Simulation summary

According to LC-ωPBE-D3(BJ)/SMD//B3LYP-D4, the aqueous cleavage of the V-O bond of VO(OH)2-OVO(OH)2 (a cluster model of V2O5) by HF with H3O⁺ (3 further explicit waters, etchant at 1 mol/L, its parts already together, a path on which the metal first binds the new group) (remark: this method missed its lab check; includes the metal's uptake of water; the metal may hold too few waters; forms with a further bridge, which can be much lower, were left out) has a ΔG of the reactant complex vs. separated reactants (25 °C) of 27.3 kJ mol⁻¹, a first transition-state free energy with respect to infinitely separated reactants (vanadium–fluorine bond formation and hydrogen transfer, 25 °C) of 46.0 kJ mol⁻¹, a relative free energy ΔG of IM1 at 25 °C (bond still intact, new ligand other than water at the metal centre, separated reactants taken as zero) of 11.7 kJ mol⁻¹, a relative Gibbs energy of TS2 (hydrogen transfer, 25 °C, separated reactants as zero) of 31.8 kJ mol⁻¹, a G_rel of intermediate 2 after coordination of a new non-water ligand to the metal and before bond cleavage (25 °C, reference: separated reactants) of 31.5 kJ mol⁻¹ and a Gibbs free energy change from the isolated reactants to transition state 3 (vanadium–oxygen bond scission) at 25 °C of 43.9 kJ mol⁻¹.
At the DLPNO-CCSD(T)/CBS//B3LYP-D4 plus ωB97M-V/SMD solvation level, Si cluster model SiH(SiH3)2-H undergoing Si-H oxidation by H2O2 in water (stepwise oxidative pathway, 1 M etchant, 3 added explicit waters) (remark: this method missed its lab check) shows a ΔG of the reactant complex vs. separated reactants (25 °C) of 32.8 kJ mol⁻¹, a ΔG_IM relative to the sum of the isolated reactants (adduct intermediate, T = 25 °C) of 126.6 kJ mol⁻¹, a TS2 free energy at 25 °C referenced to infinitely separated reactants (H-O bond making, Si-H and O-O bond breaking) of 148.7 kJ mol⁻¹ and a Gibbs free energy of the product complex relative to the separated reactants at 25 °C of -389.7 kJ mol⁻¹.
At the LC-ωPBE-D3(BJ)/SMD//B3LYP-D4 level, Si–Si bond cleavage in the SiGe cluster model SiH2(OH)-Si(SiH3)2GeH3 by OH⁻ in aqueous solution (3 additional explicit water molecules, 1 M etchant, associative mechanism) (remark: this method missed its lab check) shows a ΔG of the reactant complex vs. separated reactants (25 °C) of -9.3 kJ mol⁻¹, a Gibbs energy of activation Δ‡G for TS1 measured from the isolated reactants (formation of the Si-O bond, 25 °C) of 49.3 kJ mol⁻¹, a G_rel of the 1st intermediate (adduct, T = 25 °C, referenced to separated reactants) of 16.4 kJ mol⁻¹, a ΔG(TS2, Si–Si cleavage) vs. separated reactants at 25 °C of 21.7 kJ mol⁻¹, a ΔG(separated reactants → Int2) at 25 °C, with the bond cleaved and a new substituent on the central atom of -16.1 kJ mol⁻¹ and a Gibbs free energy of TS3 (H transfer) relative to the separated reactants at 25 °C of -1.0 kJ mol⁻¹.
At the PBE0-D3(BJ)/SMD//B3LYP-D4 level, the aqueous cleavage of the Si-O bond of Si(OH)2(O⁻)-OSiH3 (a cluster model of SiO2 in an alkali) by water (helped by H3PO4) (3 additional explicit water molecules, 1 M etchant, associative mechanism) (remark: this method missed its lab check) shows a ΔG of the reactant complex vs. separated reactants (25 °C) of -61.9 kJ mol⁻¹, a Gibbs energy of activation Δ‡G for TS1 measured from the isolated reactants (formation of the Si-O bond, 25 °C) of -7.5 kJ mol⁻¹, a G_rel of the 1st intermediate (adduct, T = 25 °C, referenced to separated reactants) of -15.4 kJ mol⁻¹, a Gibbs free energy of the second intermediate (adduct) relative to the separated reactants at 25 °C of -8.0 kJ mol⁻¹, a free energy of adduct intermediate IM3 with respect to the isolated reactants at 25 °C of -0.5 kJ mol⁻¹ and a ΔG(TS4) vs. separated reactants (Si–O cleavage, 25 °C) of 3.7 kJ mol⁻¹.
According to r2SCAN-D4/SMD//B3LYP-D4, the cleavage of the Si–O bond by HF in water for the Si(OH)3-OSiH3 cluster model of SiO2 (2 additional explicit water molecules, 1 M etchant, associative mechanism) (remark: this method missed its lab check) has a ΔG of the reactant complex vs. separated reactants (25 °C) of 14.1 kJ mol⁻¹, a free energy of TS1 with respect to the isolated reactants at 25 °C (Si–F formation with 2 H transfers) of 52.0 kJ mol⁻¹, a G_rel of the 1st intermediate (adduct, T = 25 °C, referenced to separated reactants) of 40.3 kJ mol⁻¹, a Gibbs free energy of the second intermediate (adduct) relative to the separated reactants at 25 °C of 35.3 kJ mol⁻¹ and a Gibbs free energy of the product complex relative to the separated reactants at 25 °C of 7.5 kJ mol⁻¹.
At the PBE0-D3(BJ)/SMD//B3LYP-D4 level, the aqueous cleavage of the Y-O bond of Y(OH)F(H2O)-OY(OH)2(H2O) (a cluster model of Y2O3) by H3PO4 (3 further explicit waters, etchant at 1 mol/L, a path on which the metal first binds the new group) (remark: this method missed its lab check; includes the metal's uptake of water; the metal may hold too few waters; forms with a further bridge, which can be much lower, were left out) shows a ΔG of the reactant complex vs. separated reactants (25 °C) of -118.2 kJ mol⁻¹, a Gibbs energy of activation Δ‡G for TS1 measured from the isolated reactants (formation of the Y-O bond, 25 °C) of -107.2 kJ mol⁻¹, a relative free energy ΔG of IM1 at 25 °C (bond still intact, new ligand other than water at the metal centre, separated reactants taken as zero) of -141.7 kJ mol⁻¹, a G_rel(TS2) at 25 °C (Y–O bond making, isolated reactants = 0) of -134.7 kJ mol⁻¹, a G_rel of intermediate 2 after coordination of a new non-water ligand to the metal and before bond cleavage (25 °C, reference: separated reactants) of -152.0 kJ mol⁻¹ and a G_rel of intermediate 3 (bond intact, new non-H2O ligand on metal, zero at separated reactants, 25 °C) of -127.1 kJ mol⁻¹.
At the r2SCAN-D4/SMD//B3LYP-D4 level, aqueous H2SO5 oxidation of the Si-C bond in a SiF3-CH3 cluster representing low-k SiCOH (stepwise oxidation mechanism, with 3 additional explicit waters, etchant as a preformed complex at 1 M) (remark: this method missed its lab check) shows a ΔG of the reactant complex vs. separated reactants (25 °C) of 26.2 kJ mol⁻¹, a ΔG_IM relative to the sum of the isolated reactants (adduct intermediate, T = 25 °C) of 73.2 kJ mol⁻¹, a Gibbs energy of the second transition state relative to the separated reactants (C-O forms, Si-C breaks, O-O breaks and H transfer, 25 °C) of 97.6 kJ/mol and a Gibbs free energy of the product complex relative to the separated reactants at 25 °C of -288.6 kJ mol⁻¹.
According to r2SCAN-D4/SMD//B3LYP-D4, the aqueous cleavage of the Si-Si bond of Si(SiH3)F2-SiH3 (a cluster model of silicon) by acid hydrolysis with H3O⁺ (3 further explicit waters, etchant at 1 mol/L, direct path with no adduct) (remark: this method missed its lab check; probably too high, as the hydronium must stay beside the bond) has a ΔG of the reactant complex vs. separated reactants (25 °C) of 36.8 kJ mol⁻¹, a Gibbs energy of the transition state relative to the separated reactants (Si-O forms, Si-Si breaks and H transfer, 25 °C) of 146.8 kJ/mol and a Gibbs free energy of the product complex relative to the separated reactants at 25 °C of -72.2 kJ mol⁻¹.
According to PBE0-D3(BJ)/SMD//B3LYP-D4, the aqueous reaction of water with the SiO2 model cluster Si(OSiH3)F2-OSiH3 that breaks the Si–O bond (pure water, 3 explicit water molecules added, via the associative pathway) (remark: this method missed its lab check) has a ΔG of the reactant complex vs. separated reactants (25 °C) of 27.3 kJ mol⁻¹, a Gibbs energy of activation Δ‡G for TS1 measured from the isolated reactants (formation of the Si-O bond, 25 °C) of 44.6 kJ mol⁻¹, a G_rel of the 1st intermediate (adduct, T = 25 °C, referenced to separated reactants) of 28.8 kJ mol⁻¹, a Gibbs free energy of the second intermediate (adduct) relative to the separated reactants at 25 °C of 35.7 kJ mol⁻¹, a Gibbs free energy of TS3 (H transfer) relative to the separated reactants at 25 °C of 39.7 kJ mol⁻¹ and a free energy of adduct intermediate IM3 with respect to the isolated reactants at 25 °C of 41.2 kJ mol⁻¹.
At the LC-ωPBE-D3(BJ)/SMD//B3LYP-D4 level, Ge-Ge bond cleavage by aqueous HF in the GeH(GeH3)(SiH3)-GeH3 cluster model of SiGe (direct reaction in 1 M etchant without forming an adduct, 3 extra explicit solvent waters) (remark: this method missed its lab check) shows a ΔG of the reactant complex vs. separated reactants (25 °C) of 24.9 kJ mol⁻¹, a transition-state free energy relative to infinitely separated reactants at 25 °C (Ge–F bond forms as Ge–Ge bond breaks, with 4 H transfers) of 177.5 kJ mol⁻¹ and a Gibbs free energy of the product complex relative to the separated reactants at 25 °C of 39.5 kJ mol⁻¹.
At the ωB97M-V/SMD//B3LYP-D4 level, silicon–carbon bond cleavage by HF under aqueous conditions for SiC or SiCO modeled as the cluster SiF3-CH(SiH3)2 (3 additional explicit water molecules, 1 M etchant, associative mechanism) (remark: this method missed its lab check) shows a ΔG of the reactant complex vs. separated reactants (25 °C) of 28.2 kJ mol⁻¹, a first transition-state free energy with respect to infinitely separated reactants (silicon–fluorine bond formation and hydrogen transfer, 25 °C) of 29.6 kJ mol⁻¹, a ΔG_IM relative to the sum of the isolated reactants (adduct intermediate, T = 25 °C) of 7.1 kJ mol⁻¹, a Gibbs energy of the second transition state relative to the separated reactants (Si-O forms, Si-C breaks and 2 H transfers, 25 °C) of 148.4 kJ/mol and a Gibbs free energy of the product complex relative to the separated reactants at 25 °C of -63.8 kJ mol⁻¹.
At the LC-ωPBE-D3(BJ)/SMD//B3LYP-D4 level, the aqueous reaction Si(NH2)3-NH2 + NH2O⁻ (Si–N scission, SiN_x cluster model) (3 additional explicit water molecules, 1 M etchant, associative mechanism) (remark: this method missed its lab check) shows a ΔG of the reactant complex vs. separated reactants (25 °C) of 22.1 kJ mol⁻¹, a Gibbs energy of activation Δ‡G for TS1 measured from the isolated reactants (formation of the Si-O bond, 25 °C) of 58.3 kJ mol⁻¹, a G_rel of the 1st intermediate (adduct, T = 25 °C, referenced to separated reactants) of 44.0 kJ mol⁻¹, a relative Gibbs energy of TS2 (hydrogen transfer, 25 °C, separated reactants as zero) of 39.8 kJ mol⁻¹, a Gibbs free energy of the second intermediate (adduct) relative to the separated reactants at 25 °C of 19.8 kJ mol⁻¹ and a Gibbs free energy change from the isolated reactants to transition state 3 (silicon–nitrogen bond scission) at 25 °C of 36.7 kJ mol⁻¹.
According to ωB97M-V/SMD//B3LYP-D4, Ge–O bond cleavage in Ge(OH)3-OGeH3 (a cluster model of GeO2) by F⁻ in aqueous solution (3 additional explicit water molecules, 1 M etchant, associative mechanism) (remark: this method missed its lab check) has a ΔG of the reactant complex vs. separated reactants (25 °C) of 21.4 kJ mol⁻¹, a Gibbs energy of activation Δ‡G for TS1 measured from the isolated reactants (formation of the Ge-F bond, 25 °C) of 30.2 kJ mol⁻¹, a G_rel of the 1st intermediate (adduct, T = 25 °C, referenced to separated reactants) of 13.8 kJ mol⁻¹, a Gibbs free energy of TS2 (2 H transfers) relative to the separated reactants at 25 °C of 73.2 kJ mol⁻¹, a Gibbs free energy of the second intermediate (adduct) relative to the separated reactants at 25 °C of 67.8 kJ mol⁻¹ and a Gibbs free energy change from the isolated reactants to transition state 3 (germanium–oxygen bond scission) at 25 °C of 69.2 kJ mol⁻¹.
According to LC-ωPBE-D3(BJ)/SMD//B3LYP-D4, the aqueous cleavage of the Si-O bond of SiF2-O in the ring SiF2O(SiH2O)4 (a cluster model of SiO2) by HF with H3O⁺ (3 additional explicit water molecules, 1 M preassociated etchant, associative pathway) (remark: this method missed its lab check) has a ΔG of the reactant complex vs. separated reactants (25 °C) of 38.2 kJ mol⁻¹, a first transition-state free energy with respect to infinitely separated reactants (silicon–fluorine bond formation and hydrogen transfer, 25 °C) of 57.0 kJ mol⁻¹, a G_rel of the 1st intermediate (adduct, T = 25 °C, referenced to separated reactants) of 42.5 kJ mol⁻¹, a Gibbs free energy of the second intermediate (adduct) relative to the separated reactants at 25 °C of 49.1 kJ mol⁻¹ and a Gibbs free energy of the product complex relative to the separated reactants at 25 °C of 36.5 kJ mol⁻¹.
At the PBE0-D3(BJ)/SMD//B3LYP-D4 level, NH2O⁻-induced splitting of Si(OSiH3)F2-OSiH3 (SiO2 model cluster) at its Si–O bond under aqueous conditions (3 additional explicit water molecules, 1 M etchant, associative mechanism) (remark: this method missed its lab check) shows a ΔG of the reactant complex vs. separated reactants (25 °C) of 30.4 kJ mol⁻¹, a first transition-state free energy with respect to infinitely separated reactants (silicon–oxygen bond formation and hydrogen transfer, 25 °C) of 33.7 kJ mol⁻¹, a G_rel of the 1st intermediate (adduct, T = 25 °C, referenced to separated reactants) of -52.3 kJ mol⁻¹, a G_rel(TS2) at 25 °C (Si–O bond making, isolated reactants = 0) of -5.9 kJ mol⁻¹, a Gibbs free energy of the second intermediate (adduct) relative to the separated reactants at 25 °C of -27.7 kJ mol⁻¹ and a Gibbs free energy change from the isolated reactants to transition state 3 (silicon–oxygen bond scission) at 25 °C of 14.0 kJ mol⁻¹.
At the ωB97M-V/C-PCM//B3LYP-D4 level, the OH⁻-induced splitting of the Ti–O bond in a water-solvated titanium silicate cluster (Ti(OH)3-OSi(OH)3) (3 more waters included explicitly, 1 mol dm⁻³ etchant, proceeds by hydrolysis) (remark: this method missed its lab check; includes the metal's uptake of water; the metal may hold too few waters; forms with a further bridge, which can be much lower, were left out) shows a ΔG of the reactant complex vs. separated reactants (25 °C) of -66.3 kJ mol⁻¹ and a Gibbs free energy of the product complex relative to the separated reactants at 25 °C of -39.1 kJ mol⁻¹.
According to PBE0-D3(BJ)/SMD//B3LYP-D4, the aqueous cleavage of the Si-O bond of Si(OH)-O at a bridgehead of the cage Si(OSiH2O)3SiH (a cluster model of SiO2) by OH⁻ (3 additional explicit water molecules, 1 M etchant, associative mechanism) (remark: this method missed its lab check) has a ΔG of the reactant complex vs. separated reactants (25 °C) of -15.7 kJ mol⁻¹, a free energy of TS1 with respect to the isolated reactants at 25 °C (Si–O formation with 2 H transfers) of 49.1 kJ mol⁻¹, a ΔG_IM relative to the sum of the isolated reactants (adduct intermediate, T = 25 °C) of 9.9 kJ mol⁻¹, a Gibbs free energy of TS2 (Si–O bond cleavage) relative to the separated reactants at 25 °C of 27.2 kJ mol⁻¹ and a Gibbs free energy of the product complex relative to the separated reactants at 25 °C of -27.4 kJ mol⁻¹.
According to LC-ωPBE-D3(BJ)/SMD//B3LYP-D4, the cleavage of the In–As bond by HBr in water for the InCl2(H2O)-AsH2 cluster model of InAs (3 extra explicit H2O, [preassociated etchant] = 1 M, via initial coordination of the entering group to the metal) (remark: this method missed its lab check; includes the metal's uptake of water; the metal may hold too few waters) has a ΔG of the reactant complex vs. separated reactants (25 °C) of 15.7 kJ mol⁻¹, a Gibbs energy of activation Δ‡G for TS1 measured from the isolated reactants (formation of the In-Br bond, 25 °C) of 28.3 kJ mol⁻¹, a relative free energy ΔG of IM1 at 25 °C (bond still intact, new ligand other than water at the metal centre, separated reactants taken as zero) of -17.4 kJ mol⁻¹, a relative Gibbs energy of TS2 (hydrogen transfer, 25 °C, separated reactants as zero) of 19.4 kJ mol⁻¹, a G_rel of intermediate 2 after coordination of a new non-water ligand to the metal and before bond cleavage (25 °C, reference: separated reactants) of -21.3 kJ mol⁻¹ and a Gibbs free energy change from the isolated reactants to transition state 3 (indium–arsenic bond scission) at 25 °C of -7.3 kJ mol⁻¹.
At the LC-ωPBE-D3(BJ)/SMD//B3LYP-D4 level, the aqueous-phase reaction of OH⁻ with Si(SiH3)(OH)2-SiH3 (Si cluster model) that breaks the Si-Si bond (3 additional explicit water molecules, 1 M etchant, associative mechanism) (remark: this method missed its lab check) shows a ΔG of the reactant complex vs. separated reactants (25 °C) of -4.4 kJ mol⁻¹, a Gibbs energy of activation Δ‡G for TS1 measured from the isolated reactants (formation of the Si-O bond, 25 °C) of 41.5 kJ mol⁻¹, a G_rel of the 1st intermediate (adduct, T = 25 °C, referenced to separated reactants) of 21.7 kJ mol⁻¹, a ΔG(TS2, Si–Si cleavage) vs. separated reactants at 25 °C of 26.5 kJ mol⁻¹, a ΔG(separated reactants → Int2) at 25 °C, with the bond cleaved and a new substituent on the central atom of -4.6 kJ mol⁻¹ and a Gibbs free energy of TS3 (H transfer) relative to the separated reactants at 25 °C of 3.9 kJ mol⁻¹.
At the r2SCAN-D4/SMD//B3LYP-D4 level, the Si(SiH3)F2-SiH3 + ClO⁻ reaction in water (Si–Si bond oxidation, silicon cluster model) (stepwise oxidative pathway, 1 M etchant, 3 added explicit waters) (remark: this method missed its lab check) shows a ΔG of the reactant complex vs. separated reactants (25 °C) of 31.4 kJ mol⁻¹, a ΔG_IM relative to the sum of the isolated reactants (adduct intermediate, T = 25 °C) of -19.9 kJ mol⁻¹, a Gibbs energy of the second transition state relative to the separated reactants (Si-O forms, Si-Si breaks and O-Cl breaks, 25 °C) of -21.6 kJ/mol and a Gibbs free energy of the product complex relative to the separated reactants at 25 °C of -496.5 kJ mol⁻¹.
According to r2SCAN-D4/SMD//B3LYP-D4, the aqueous cleavage of the B-O bond of [B(OH)F2-OSiH3]⁻ (a cluster model of borosilicate glass) by water (helped by H3PO4) (3 more waters included explicitly, 1 mol dm⁻³ etchant, proceeds dissociatively) (remark: this method missed its lab check) has a ΔG of the reactant complex vs. separated reactants (25 °C) of -4.6 kJ mol⁻¹, a Gibbs energy of the first transition state relative to the separated reactants (B-O breaks and H transfer, 25 °C) of 59.9 kJ/mol, a free-energy change at 25 °C from the separated reactants to the intermediate with the bond broken and the site left vacant of 47.7 kJ mol⁻¹ and a Gibbs free energy of the product complex relative to the separated reactants at 25 °C of 2.6 kJ mol⁻¹.
At the r2SCAN-D4/SMD//B3LYP-D4 level, the aqueous cleavage of the Si-O bond of Si(CH2NH2)(OH)2-OSiH3 (a cluster model of a low-k film or a silane's monolayer) by HF with H3O⁺ (3 further explicit waters, etchant at 1 mol/L, its parts already together, associative path) (remark: this method missed its lab check) shows a ΔG of the reactant complex vs. separated reactants (25 °C) of -69.2 kJ mol⁻¹, a Gibbs energy of activation Δ‡G for TS1 measured from the isolated reactants (formation of the Si-F bond, 25 °C) of -43.9 kJ mol⁻¹, a G_rel of the 1st intermediate (adduct, T = 25 °C, referenced to separated reactants) of -60.6 kJ mol⁻¹, a Gibbs free energy of the second intermediate (adduct) relative to the separated reactants at 25 °C of -50.6 kJ mol⁻¹, a Gibbs free energy change from the isolated reactants to transition state 3 (silicon–oxygen bond scission) at 25 °C of -48.7 kJ mol⁻¹ and a Gibbs free energy of the product complex relative to the separated reactants at 25 °C of -74.7 kJ mol⁻¹.
According to r2SCAN-D4/SMD//B3LYP-D4, the aqueous cleavage of the Si-N bond of Si(NH2)3-N(SiH3)2 (a cluster model of silicon nitride) by water (helped by H2PO4⁻) (3 further explicit waters, etchant at 1 mol/L, associative path) (remark: this method missed its lab check) has a ΔG of the reactant complex vs. separated reactants (25 °C) of 13.5 kJ mol⁻¹, a Gibbs energy of activation Δ‡G for TS1 measured from the isolated reactants (formation of the Si-O bond, 25 °C) of 44.7 kJ mol⁻¹, a G_rel of the 1st intermediate (adduct, T = 25 °C, referenced to separated reactants) of 5.1 kJ mol⁻¹, a Gibbs free energy of the second intermediate (adduct) relative to the separated reactants at 25 °C of -7.8 kJ mol⁻¹, a Gibbs free energy of TS3 (H transfer) relative to the separated reactants at 25 °C of 18.4 kJ mol⁻¹ and a free energy of adduct intermediate IM3 with respect to the isolated reactants at 25 °C of 16.3 kJ mol⁻¹.
According to r2SCAN-D4/SMD//B3LYP-D4, the cleavage of the Si–O bond by HF in water for the Si(OSiH3)(OH)2-OSiH3 cluster model of SiO2 (1 further explicit water, etchant at 1 mol/L, associative path) (remark: this method missed its lab check) has a ΔG of the reactant complex vs. separated reactants (25 °C) of 15.3 kJ mol⁻¹, a free energy of TS1 with respect to the isolated reactants at 25 °C (Si–F formation with 2 H transfers) of 70.0 kJ mol⁻¹, a G_rel of the 1st intermediate (adduct, T = 25 °C, referenced to separated reactants) of 21.5 kJ mol⁻¹, a Gibbs free energy of TS2 (2 H transfers) relative to the separated reactants at 25 °C of 57.9 kJ mol⁻¹, a Gibbs free energy of the second intermediate (adduct) relative to the separated reactants at 25 °C of 38.2 kJ mol⁻¹ and a Gibbs free energy of the product complex relative to the separated reactants at 25 °C of 7.4 kJ mol⁻¹.
According to ωB97M-V/SMD//B3LYP-D4, the wet-etch reaction in which aqueous HF2⁻ cleaves the Si-N bond of SiH2(NH2)-NHSiH3 (a molecular model of polysilazane or H-rich nitride) (3 additional explicit water molecules, 1 M etchant, associative mechanism) (remark: this method missed its lab check) has a ΔG of the reactant complex vs. separated reactants (25 °C) of 25.1 kJ mol⁻¹, a Gibbs energy of activation Δ‡G for TS1 measured from the isolated reactants (formation of the Si-F bond, 25 °C) of 36.2 kJ mol⁻¹, a G_rel of the 1st intermediate (adduct, T = 25 °C, referenced to separated reactants) of -36.7 kJ mol⁻¹, a G_rel(TS2) at 25 °C (Si–F bond making, isolated reactants = 0) of 5.0 kJ mol⁻¹, a Gibbs free energy of the second intermediate (adduct) relative to the separated reactants at 25 °C of -14.9 kJ mol⁻¹ and a Gibbs free energy of TS3 (H transfer) relative to the separated reactants at 25 °C of 1.5 kJ mol⁻¹.
According to ωB97M-V/SMD//B3LYP-D4, the cleavage of the Al–F bond in AlF2(H2O)3-F by aqueous HF (3 extra explicit H2O, [etchant] = 1 M, incoming ligand coordinates to the metal first) (remark: this method missed its lab check) has a ΔG of the reactant complex vs. separated reactants (25 °C) of -1.9 kJ mol⁻¹, a first transition-state free energy with respect to infinitely separated reactants (aluminum–fluorine bond formation and hydrogen transfer, 25 °C) of 23.9 kJ mol⁻¹, a ΔG of the intermediate vs. separated reactants (bond intact, new ligand other than H2O on the metal, 25 °C) of -4.6 kJ mol⁻¹, a G_rel of transition state 2 (H transfer and Al–F bond rupture, 25 °C, zero at the isolated reactants) of 24.1 kJ mol⁻¹ and a Gibbs free energy of the product complex relative to the separated reactants at 25 °C of 8.6 kJ mol⁻¹.
At the ωB97M-V/SMD//B3LYP-D4 level, the breaking of the Y-O bond in a cluster model of Y2O3, YCl2(H2O)-OY(OH)2(H2O), by aqueous H2O2 along a pathway that preserves the latter's O-O bond (3 extra explicit H2O, [etchant] = 1 M, incoming ligand coordinates to the metal first) (remark: this method missed its lab check; includes the metal's uptake of water; the metal may hold too few waters; forms with a further bridge, which can be much lower, were left out) shows a ΔG of the reactant complex vs. separated reactants (25 °C) of -85.2 kJ mol⁻¹, a Gibbs energy of activation Δ‡G for TS1 measured from the isolated reactants (formation of the Y-O bond, 25 °C) of -51.9 kJ mol⁻¹, a relative free energy ΔG of IM1 at 25 °C (bond still intact, new ligand other than water at the metal centre, separated reactants taken as zero) of -82.4 kJ mol⁻¹, a G_rel of intermediate 2 after coordination of a new non-water ligand to the metal and before bond cleavage (25 °C, reference: separated reactants) of -96.8 kJ mol⁻¹, a relative free energy of TS3 (2 H transfers, 25 °C, isolated reactants = 0) of -60.5 kJ mol⁻¹ and a G_rel of intermediate 3 (bond intact, new non-H2O ligand on metal, zero at separated reactants, 25 °C) of -64.1 kJ mol⁻¹.
According to PBE0-D3(BJ)/SMD//B3LYP-D4, Ge-O scission by HF (aqueous, Ge cluster model GeH(GeH3)2-OH) (3 additional explicit water molecules, 1 M etchant, associative mechanism) (remark: this method missed its lab check) has a ΔG of the reactant complex vs. separated reactants (25 °C) of 12.1 kJ mol⁻¹, a free energy of TS1 with respect to the isolated reactants at 25 °C (Ge–F formation with 4 H transfers) of 64.8 kJ mol⁻¹, a ΔG_IM relative to the sum of the isolated reactants (adduct intermediate, T = 25 °C) of 16.0 kJ mol⁻¹ and a Gibbs free energy of the product complex relative to the separated reactants at 25 °C of 17.3 kJ mol⁻¹.
At the PBE0-D3(BJ)/SMD//B3LYP-D4 level, Si-Si bond cleavage in Si(SiH3)(OH)2-SiH3 (a cluster model of silicon) by NH3 in aqueous solution (3 additional explicit water molecules, 1 M etchant, associative mechanism) (remark: this method missed its lab check) shows a ΔG of the reactant complex vs. separated reactants (25 °C) of 5.7 kJ mol⁻¹, a Gibbs energy of activation Δ‡G for TS1 measured from the isolated reactants (formation of the Si-N bond, 25 °C) of 51.2 kJ mol⁻¹, a G_rel of the 1st intermediate (adduct, T = 25 °C, referenced to separated reactants) of 47.0 kJ mol⁻¹, a ΔG(TS2, Si–Si cleavage) vs. separated reactants at 25 °C of 88.8 kJ mol⁻¹, a ΔG(separated reactants → Int2) at 25 °C, with the bond cleaved and a new substituent on the central atom of 82.2 kJ mol⁻¹ and a Gibbs free energy of TS3 (H transfer) relative to the separated reactants at 25 °C of 81.6 kJ mol⁻¹.
At the PBE0-D3(BJ)/SMD//B3LYP-D4 level, the Si(SiH3)2(OH)-SiH3 + HO2⁻ reaction in water (Si–Si bond oxidation, silicon cluster model) (multi-step oxidation in 1 M etchant, no added explicit water molecules) (remark: this method missed its lab check; with so few waters the separated reactants lie too high, so the etchant seems too reactive) shows a ΔG of the reactant complex vs. separated reactants (25 °C) of -36.7 kJ mol⁻¹, a first transition-state free energy with respect to infinitely separated reactants (silicon–oxygen bond formation and hydrogen transfer, 25 °C) of 13.3 kJ mol⁻¹, a ΔG_IM relative to the sum of the isolated reactants (adduct intermediate, T = 25 °C) of -29.2 kJ mol⁻¹, a Gibbs energy at 25 °C of the second activated complex (formation of Si–O, scission of Si–Si and O–O, transfer of hydrogen) taking the separated reactants as zero of -22.3 kJ mol⁻¹ and a Gibbs free energy of the product complex relative to the separated reactants at 25 °C of -525.4 kJ mol⁻¹.
At the LC-ωPBE-D3(BJ)/SMD//B3LYP-D4 level, Ge(GeH3)2(SiH3)-H + HF (Ge-H cleavage in water, SiGe cluster model) (direct reaction in 1 M etchant without forming an adduct, 3 extra explicit solvent waters) (remark: this method missed its lab check) shows a ΔG of the reactant complex vs. separated reactants (25 °C) of 26.5 kJ mol⁻¹, a free energy barrier measured from the isolated reactants at 25 °C for forming Ge–F and breaking Ge–H with H transfer of 149.3 kJ mol⁻¹ and a Gibbs free energy of the product complex relative to the separated reactants at 25 °C of 29.1 kJ mol⁻¹.
At the ωB97M-V/SMD//B3LYP-D4 level, the Si-Cl cleavage reaction between the OH⁻ anion and halogen-etched silicon in aqueous media (cluster model: Si(SiH3)3-Cl) (direct reaction in 1 M etchant without forming an adduct, 3 extra explicit solvent waters) (remark: this method missed its lab check) shows a ΔG of the reactant complex vs. separated reactants (25 °C) of 40.4 kJ mol⁻¹ and a Gibbs free energy of the product complex relative to the separated reactants at 25 °C of -71.2 kJ mol⁻¹.